Calculated properties

r2SCAN meta-GGA predicts that orthorhombic Tl2Pd3Se4 [Fmmm, orthorhombic] has a reciprocal of the direction-averaged inverse hole effective mass of 0.530 m_0.
r2SCAN meta-GGA predicts that Ag replacing Au in tetragonal ZrAu [P4/nmm, tetragonal] (sublattice concentration 1/16) has a ΔE_sub of 0.90 eV.
r2SCAN meta-GGA gives the monoclinic Zr3Ti2TaN6(010) surface [C2/m, monoclinic] (14.0 Å thick film) a near-Fermi-level density of states (DOS, window half-width ≈ 0.2 eV) of 0.419 states/eV per atom.
DFT-LDA gives the orthorhombic Sc6Ir5Pt(010) surface [Cmmm, orthorhombic] (19.9 Å thick film) (remark: doubtful: it includes the strain energy of another functional's geometry) a surface energy γ of 2.43 J m⁻².
SevenNet-l3i5 (machine-learned potential) gives In substituting for Zn in Mg3Y3AgCuZn [P3] (1 in 6) a ΔE_sub of -0.27 eV.
HSE06 hybrid DFT gives Fe replacing Pt (site 5 of 7) in monoclinic Pt7Ag5 [Cm, monoclinic] (sublattice concentration 1/21) (remark: doubtful) a total spin magnetic moment of the cell of 10.02 μ_B.
As measured, undoped BP (zinc blende, F-43m) has a band gap of 2.0 eV. HSE06 hybrid DFT predicts that Sn substituting for B in wurtzite BP [P63mc] (6.25% Sn) has a computed largest eigenvalue gap in the neighborhood of the Fermi level of 1.349 eV and a computed electronic gap between occupied and empty levels of 0.000 eV.
DFT (PBEsol) gives Ca2MgPd2 [Immm] an E_f of -0.63 eV/atom.
r2SCAN+D3(BJ) predicts that Sb2H8IBr [P4mm] has an E_f of 0.07 eV/atom.
DFT (PBEsol) predicts that orthorhombic TiWGe2Si2 [F222, orthorhombic] has a computed E_gap of 0.00 eV.
r2SCAN meta-GGA gives Zn replacing Ag (5-fold site) in tetragonal BaAg3Sn [I4mm, tetragonal] (sublattice concentration 1/15) (remark: doubtful: the average over energy may be far from the value at the Fermi level itself, and can even change the other way) a near-Fermi-level density of states (DOS, window half-width ≈ 0.4 eV) of 0.393 states/eV per atom.
optPBE-vdW gives a neutral Pd-on-Pt antisite in rhombohedral PtPd3Ga4 [R3, rhombohedral] (32-site supercell, all Δμ = 0 relative to the elemental phases) (remark: doubtful: it includes the strain energy of another functional's geometry) an E_f of 0.03 eV.